Simulation summary

With DFT (r2SCAN), we obtain for a Pd-on-Ti substitution in tetragonal Ti$_{2}$N (P4$_{2}$/mnm) (chemical potentials bounded by the elemental phases or spontaneous vacancy formation, competing compounds not considered) (remark: not checked against measurements) a Pd impurity formation energy in the Ti-rich limit, referenced to bulk Pd of 2.85 eV and a Pd impurity formation energy in the N-rich limit, referenced to bulk Pd of 0.64 eV. Calculations on an added Ru atom in a-TiSi$_{2}$O$_{6}$ (charge q = -1, E$_{F}$ − E$_{VBM}$ = E$_{g}$/2, mean of the per-cell minimum-energy sites) with r2SCAN+rVV10 on r2SCAN geometries (remark: not checked against measurements; a learned potential made the glass) yield an insertion energy relative to bulk Ru of 5.20 eV and an incorporation energy relative to an isolated Ru atom of -1.47 eV. Calculations on an added Mo atom in a-GeS$_{2}$ (charge q = +4, E$_{F}$ − E$_{VBM}$ = E$_{g}$/2, mean of the per-cell minimum-energy sites) with r2SCAN+rVV10 on r2SCAN geometries (remark: not checked against measurements; a learned potential made the glass; the guest binds to a flaw of the glass in some cells) yield an insertion energy relative to bulk Mo of 4.01 eV and an incorporation energy relative to an isolated Mo atom of -1.97 eV. Calculations on B bound to the Ta vacancy in hexagonal TaN (P-62m) (lowest-energy Ta site, B with 2 N neighbours, incl. vacancy formation energy, μ(B) from α-B (rhombohedral), μ(Ta) from elemental Ta) with RPBE on rescaled r2SCAN geometries (remark: not checked against measurements) yield a solution energy E$_{sol}$ excluding zero-point energy of 3.71 eV. With PBEsol on r2SCAN geometries, we obtain for a Pd-on-Al substitution in cubic AuAl$_{2}$ (Fm-3m) (remark: not checked against measurements) a solution energy of Pd relative to bulk Pd and bulk Al of 0.49 eV. Calculations on a substitutional Rh dopant in cubic Nb (Im-3m) with DFT (r2SCAN) (remark: not checked against measurements) yield a heat of solution of Rh from bulk rhodium of -1.38 eV. Calculations on a Hf-on-Pt substitution in cubic PtAl$_{2}$ (Fm-3m) (chemical potentials bounded by the elemental phases or spontaneous vacancy formation, competing compounds not considered) with RPBE on r2SCAN geometries (remark: not checked against measurements) yield a Hf impurity formation energy in the Pt-rich limit, referenced to bulk Hf of 4.50 eV and a Hf impurity formation energy in the Al-rich limit, referenced to bulk Hf of 1.87 eV. Calculations on a Sb-on-Nb substitution in hexagonal NbN (P-6m2) (chemical potentials bounded by the elemental phases or spontaneous vacancy formation, competing compounds not considered) with PBEsol on r2SCAN geometries (remark: not checked against measurements) yield a Sb impurity formation energy in the Nb-rich limit, referenced to bulk Sb of 5.35 eV and a Sb impurity formation energy in the N-rich limit, referenced to bulk Sb of 2.69 eV. With DFT (r2SCAN), we obtain for Zn in an interstitial position in hexagonal HfB$_{2}$ (P6/mmm) (remark: not checked against measurements; may not be converged with the cell's size; it pushes an atom of B off its site) a heat of solution of Zn from bulk zinc of 8.48 eV. With DFT (r2SCAN), we obtain for F bound to the N vacancy in trigonal V$_{2}$N (P-31m) (the lowest of the inequivalent N sites, F coordinated by 6 V, vacancy formation included, F supplied by HF releasing H$_{2}$, removed N to the pure element) (remark: not checked against measurements) a solution energy E$_{sol}$ excluding zero-point energy of 4.74 eV and a dissolution energy including zero-point vibrational energy of 4.68 eV. Calculations on interstitial Ta in Nb4N3 (I4/mmm) with DFT (r2SCAN) (remark: not checked against measurements; it pushes an atom of Nb off its site) yield a heat of solution of Ta from bulk tantalum of 7.74 eV. Calculations on a vanadium-on-Zr substitution in orthorhombic ZrSi$_{2}$ (Cmcm) with PBEsol on r2SCAN geometries (remark: not checked against measurements) yield a solution energy of V relative to bulk V and bulk Zr of 1.87 eV. With DD-PBE0 on r2SCAN geometries, we obtain for an interstitial Nb impurity in hydrogenated silicon carbonitride dielectric (amorphous SiCN:H, [H] = 39 at.%) (q = 0, average of the lowest-energy sites of the cells) (remark: not checked against measurements; the glass is a bond-switching model) an incorporation energy relative to an isolated Nb atom of -4.00 eV. Calculations on one extra Mn atom in 7% F fluorosilicate glass (SiOF) (q = 0, average of the lowest-energy sites of the cells) with r2SCAN+rVV10 on r2SCAN geometries (remark: not checked against measurements; the glass is a bond-switching model) yield an insertion energy relative to bulk Mn of 2.00 eV and an incorporation energy relative to an isolated Mn atom of -1.46 eV. With DFT (r2SCAN), we obtain for a Ga-on-Ti substitution in hexagonal Ti$_{5}$Si$_{3}$ (P6$_{3}$/mcm) (most favorable crystallographically distinct site) (remark: not checked against measurements) a solution energy of Ga relative to bulk Ga and bulk Ti of 1.82 eV. Calculations on an extra Pd atom in amorphous Ru46W28N26 (relaxed from the largest voids, mean over sites) with RPBE on r2SCAN geometries (remark: not checked against measurements; a learned potential made the glass; the glass settled further at some sites) yield an insertion energy relative to bulk Pd of 0.56 eV. Calculations on an extra Ti atom in amorphous HfSiO4 (charge +2, Fermi level at mid-gap, mean over cells' lowest sites) with DFT (r2SCAN) (remark: not checked against measurements; a learned potential made the glass) yield an insertion energy relative to bulk Ti of -1.69 eV and an incorporation energy relative to an isolated Ti atom of -6.33 eV. Calculations on P bound to the Si vacancy in hexagonal TaSi$_{2}$ (P6$_{2}$22) (P coordinated by 5 Ta and 7 Si, vacancy formation energy included, P referenced to P2 gas and removed Si to elemental Si) with RPBE on rescaled r2SCAN geometries (remark: not checked against measurements) yield a solution energy E$_{sol}$ excluding zero-point energy of -0.54 eV and a solution energy including r2SCAN zero-point energy of -0.51 eV. With PBEsol on r2SCAN geometries, we obtain for an In-on-Ru substitution in cubic RuTi (Pm-3m) (remark: not checked against measurements) a solution energy of In relative to bulk In and bulk Ru of 2.12 eV. With DFT (r2SCAN), we obtain for a Ca-on-Al substitution in trigonal Ni$_{2}$Al$_{3}$ (P-3m1) (lowest-energy inequivalent site, rich limits bounded by the elemental phases or spontaneous vacancy formation, competing compounds not considered) (remark: not checked against measurements) a Ca impurity formation energy in the Ni-rich limit, referenced to bulk Ca of 1.57 eV and a Ca impurity formation energy in the Al-rich limit, referenced to bulk Ca of 2.63 eV. With RPBE on r2SCAN geometries, we obtain for a Nb-on-Zr substitution in cubic ZrC (Fm-3m) (remark: not checked against measurements) a solution energy of Nb relative to bulk Nb and bulk Zr of 0.43 eV. Calculations on P bound to the O vacancy in tetragonal RuO$_{2}$ (P4$_{2}$/mnm) (3 O adjacent to P, host Ru shifted off the ideal sites, including the cost of creating the vacancy, P supplied by PH$_{3}$ with H$_{2}$ evolution, pure O as reference for the removed atom) with PBEsol on rescaled r2SCAN geometries (remark: not checked against measurements; run without spin, though r2SCAN would give the crystal moments) yield a solution energy E$_{sol}$ excluding zero-point energy of 2.19 eV and a solution energy including r2SCAN zero-point energy of 2.07 eV. With optB86b-vdW on r2SCAN geometries, we obtain for Ge in an interstitial position in orthorhombic TiSi$_{2}$ (Cmcm) (remark: not checked against measurements; it pushes an atom of Si off its site) a heat of solution of Ge from bulk germanium of 4.59 eV. With optB86b-vdW on r2SCAN geometries, we obtain for Au on N's site in Ta4N3 (I4/mmm) (vacancy-ordered rock-salt structure, the lowest of the inequivalent sites) (remark: not checked against measurements) a heat of solution of gold (references: bulk Au, N$_{2}$) of 8.19 eV. Calculations on a Ga-on-Ti substitution in cubic TiN (Fm-3m) (chemical potentials bounded by the elemental phases or spontaneous vacancy formation, competing compounds not considered) with RPBE on r2SCAN geometries (remark: not checked against measurements) yield a Ga impurity formation energy in the Ti-rich limit, referenced to bulk Ga of 3.23 eV and a Ga impurity formation energy in the N-rich limit, referenced to bulk Ga of 1.47 eV. With PBEsol on rescaled r2SCAN geometries, we obtain for Br in an interstitial position in cubic RhAl (Pm-3m) (ground-state configuration, Br adjacent to 2 Al and 4 Rh, Br$_{2}$ gas as the Br reservoir) (remark: not checked against measurements; the small cell strains the interstitial, raising its energy) a solution energy E$_{sol}$ excluding zero-point energy of 8.74 eV and a solution energy including r2SCAN zero-point energy of 8.78 eV. Calculations on an In-on-Si substitution in tetragonal MoSi$_{2}$ (I4/mmm) with DFT (r2SCAN) (remark: not checked against measurements; may not be converged with the cell's size) yield a solution energy of In relative to bulk In and bulk Si of 2.22 eV. With HSE06 on r2SCAN geometries, we obtain for an added Pt atom in a-HfO$_{2}$ (q = 0, average of the lowest-energy sites of the cells) (remark: not checked against measurements; a learned potential made the glass; the glass settled further in some cells) an incorporation energy relative to an isolated Pt atom of -2.75 eV. Calculations on an interstitial W solute atom in amorphous Si:H with c_H = 10 at.% (charge q = +1, E$_{F}$ − E$_{VBM}$ = E$_{g}$/2, mean of the per-cell minimum-energy sites) with HSE06 on r2SCAN geometries (remark: not checked against measurements; a learned potential made the glass; charge or spin leaves the guest in some cells) yield an incorporation energy relative to an isolated W atom of -7.08 eV. With DFT (r2SCAN), we obtain for an added Zr atom in a-Ta$_{4}$N (inserted into the largest voids, then relaxed, average over sites) (remark: not checked against measurements; a learned potential made the glass) an insertion energy relative to bulk Zr of 0.31 eV. Calculations on an interstitial Ti impurity in hydrogenated silicon carbonitride dielectric (amorphous SiCN:H, [H] = 21 at.%) (charge q = +3, E$_{F}$ − E$_{VBM}$ = E$_{g}$/2, mean of the per-cell minimum-energy sites) with DD-PBE0 on r2SCAN geometries (remark: not checked against measurements; the glass is a bond-switching model; the guest binds to a flaw of the glass in some cells; the glass settled further in some cells) yield an incorporation energy relative to an isolated Ti atom of -3.09 eV. With PBE0-D3(BJ) on r2SCAN+rVV10 geometries, we obtain for one Ar atom in amorphous HfAl2O5 (at one cell's lowest site, centred 2.11 Å from the nearest atom of the undisturbed glass, closest contact Ar to O 2.59 Å) (remark: not checked against measurements; a learned potential made the glass; bonds of the glass change) a solution energy (relative to the free gas, negative if bound) of 1.80 eV.